* solid Si5H8Cl4 (SMILES Cl[SiH2][Si]([SiH2]Cl)([SiH2]Cl)[SiH2]Cl), I-4 phase, molecular solid, 1 formula unit in each primitive cell: rev-vdW-DF2 (remark: this method missed its lab check on differences between like compounds; probably too high, as the crystal has no thermal expansion or disorder; a very soft mode may overstate the entropy and pressure) entropy of sublimation at 298 K and 1 bar 289 J/(mol K)
* solid W(C6H6)2, molecular crystal, space group Pa-3, 4 formula units per primitive cell, hypothetical packing copied from the Cr analogue: rev-vdW-DF2 (remark: this method missed its lab check on differences between like compounds; probably too high, as the crystal has no thermal expansion or disorder; the crystal wasn't fully relaxed) entropy of sublimation at 298 K and 1 bar 176 J/(mol K)
* solid Fe(C5Me5)2, molecular crystal, space group Cmce, 2 formula units per primitive cell: rev-vdW-DF2 (remark: this method missed its lab check on differences between like compounds; probably too high, as the crystal has no thermal expansion or disorder) entropy of sublimation at 298 K and 1 bar 198 J/(mol K)
* solid Ru(C6H5O)(C5H5) (C6H5O has SMILES [O-]C=C1C=CC=C1), molecular crystal, space group P212121, 4 formula units per primitive cell, hypothetical packing copied from the Fe analogue: rev-vdW-DF2 (remark: this method missed its lab check on differences between like compounds; probably too high, as the crystal has no thermal expansion or disorder) entropy of sublimation at 298 K and 1 bar 210 J/(mol K)
* solid C8H18Ge2 (SMILES [CH3][Ge]([CH3])([CH3])[C]#[C][Ge]([CH3])([CH3])[CH3]), molecular crystal, SG P21/c, 2 f.u./primitive cell, hypothetical packing modeled on the Si analog: rev-vdW-DF2 (remark: this method missed its lab check on differences between like compounds; probably too high, as the crystal has no thermal expansion or disorder; a very soft mode may overstate the entropy and pressure) entropy of sublimation at 298 K and 1 bar 217 J/(mol K)
* solid Zn(hfac)2, ordered model of a disordered molecular solid, C2/c symmetry, primitive-cell Z = 4: rev-vdW-DF2 (remark: this method missed its lab check on differences between like compounds; probably too high, as the crystal has no thermal expansion or disorder; a very soft mode may overstate the entropy and pressure) entropy of sublimation at 298 K and 1 bar 254 J/(mol K)
* Hf(NO3)4(s), molecular crystal, SG P21/c, 4 f.u./primitive cell, hypothetical packing modeled on the Ti analog: rev-vdW-DF2 (remark: this method missed its lab check on differences between like compounds; probably too high, as the crystal has no thermal expansion or disorder) entropy of sublimation at 298 K and 1 bar 210 J/(mol K)
* sublimation Ta2(OiPr)8(OMe)2(s) → Ta2(OiPr)8(OMe)2(g), P-1 phase, molecular solid, 1 formula unit in each primitive cell: rev-vdW-DF2 (remark: this method missed its lab check on differences between like compounds; probably too high, as the crystal has no thermal expansion or disorder; a very soft mode may overstate the entropy and pressure) entropy of sublimation at 298 K and 1 bar 266 J/(mol K)
* sublimation of crystalline SnCl2 as intact molecules, chain structure, space group Pnma, 4 formula units per primitive cell: rev-vdW-DF2 (remark: this method missed its lab check on differences between like compounds; probably too high, as the crystal has no thermal expansion or disorder; the crystal's vibrations may need more k-points) entropy of sublimation at 298 K and 1 bar 175 J/(mol K)
* solid Sn(C4H10Se)2Cl4 (C4H10Se has SMILES CC[Se]CC), molecular crystal, space group P21/c, 2 formula units per primitive cell: rev-vdW-DF2 (remark: this method missed its lab check on differences between like compounds; probably too high, as the crystal has no thermal expansion or disorder) entropy of sublimation at 298 K and 1 bar 266 J/(mol K)
* solid Mo(C5H5)(CF3)(CO)3 (CF3 has SMILES F[C-](F)F), molecular crystal, space group P1, 1 formula unit per primitive cell: rev-vdW-DF2 (remark: this method missed its lab check on differences between like compounds; probably too high, as the crystal has no thermal expansion or disorder) entropy of sublimation at 298 K and 1 bar 204 J/(mol K)
* solid C8H18Br4Si2 (SMILES CC(C)(C)[Si](Br)(Br)[Si](Br)(Br)C(C)(C)C), P-1 phase, molecular solid, 1 formula unit in each primitive cell: rev-vdW-DF2 (remark: this method missed its lab check on differences between like compounds; probably too high, as the crystal has no thermal expansion or disorder; a very soft mode may overstate the entropy and pressure) entropy of sublimation at 298 K and 1 bar 209 J/(mol K)
* solid Si3O3Cl6 (SMILES Cl[Si]1(Cl)O[Si](Cl)(Cl)O[Si](Cl)(Cl)O1), molecular crystal in the P-1 structure, primitive cell of 2 formula units: rev-vdW-DF2 (remark: this method missed its lab check on differences between like compounds; probably too high, as the crystal has no thermal expansion or disorder) entropy of sublimation at 298 K and 1 bar 203 J/(mol K)
* solid Al2(C5H12N2)(Me)4, molecular crystal, space group P2/c, 2 formula units per primitive cell: rev-vdW-DF2 (remark: this method missed its lab check on differences between like compounds; probably too high, as the crystal has no thermal expansion or disorder) entropy of sublimation at 298 K and 1 bar 214 J/(mol K)
* solid Ru(C5Me5)(C5H7N2) (C5H7N2 has SMILES Cc1cc(C)[n-]n1), molecular solid, space group P212121, 4 formula units in the primitive cell: rev-vdW-DF2 (remark: this method missed its lab check on differences between like compounds; probably too high, as the crystal has no thermal expansion or disorder; a very soft mode may overstate the entropy and pressure) entropy of sublimation at 298 K and 1 bar 232 J/(mol K)
* sublimation Ga2(NMe2)4(Me)2(s) → Ga2(NMe2)4(Me)2(g), ordered model of a disordered molecular solid, P21/c symmetry, primitive-cell Z = 4: rev-vdW-DF2 (remark: this method missed its lab check on differences between like compounds; probably too high, as the crystal has no thermal expansion or disorder) entropy of sublimation at 298 K and 1 bar 236 J/(mol K)
* solid W(C3H5N)(MeCN)Cl4 (C3H5N has SMILES C=CC[N-2]), molecular crystal, space group P21, 2 formula units per primitive cell, an ordered model of a disordered crystal: rev-vdW-DF2 (remark: this method missed its lab check on differences between like compounds; probably too high, as the crystal has no thermal expansion or disorder; a free molecule has an imaginary mode) entropy of sublimation at 298 K and 1 bar 248 J/(mol K)
* sublimation Al2(C4H7O3)2(Me)4(s) → Al2(C4H7O3)2(Me)4(g) (C4H7O3 has SMILES COC(=O)C(C)[O-]), molecular crystal, SG P21/c, 2 f.u./primitive cell, hypothetical packing modeled on the Ga analog: rev-vdW-DF2 (remark: this method missed its lab check on differences between like compounds; probably too high, as the crystal has no thermal expansion or disorder) entropy of sublimation at 298 K and 1 bar 277 J/(mol K)
* solid Ga(C3H9OP)Cl3 (C3H9OP has SMILES CP(C)(C)=O), molecular crystal, space group Cc, 2 formula units per primitive cell: rev-vdW-DF2 (remark: this method missed its lab check on differences between like compounds; probably too high, as the crystal has no thermal expansion or disorder) entropy of sublimation at 298 K and 1 bar 207 J/(mol K)
* sublimation 1/2 Ga2(C5H10N)2H4(s) → GaC5H12N(g) (C5H10N has SMILES C1CC[N-]CC1), molecular crystal in the P21/c structure, primitive cell of 2 formula units: rev-vdW-DF2 (remark: this method missed its lab check on differences between like compounds; probably too high, as the crystal has no thermal expansion or disorder) entropy of sublimation at 298 K and 1 bar 204 J/(mol K)
* the sublimation 1/2 Ga2(OSiMe3)2Cl4(s) → GaC3Cl2H9OSi(g), molecular crystal, space group P21/c, 2 formula units per primitive cell, hypothetical packing copied from the Al analogue: rev-vdW-DF2 (remark: this method missed its lab check on differences between like compounds; probably too high, as the crystal has no thermal expansion or disorder) entropy of sublimation at 298 K and 1 bar 220 J/(mol K)